DFT results

1. C1 Hf1 N2 Ta2 (P3m1, No. 156): PBEsol (ρλ)_c 7.346 10⁻¹⁶ Ω m²
2. In1 Pb1 Si1 (P63/mmc, No. 194): LDA density of states within about 0.2 eV of the Fermi energy 0.459 states/eV per atom